Cs2SnBr2I4 (No. 44), +1.6% uniaxial strain along [001] by PET-OMAD-S (machine-learned potential) => elastic strain energy 0.414 meV per atom, axial stress under uniaxial loading (tensile positive) 0.200 GPa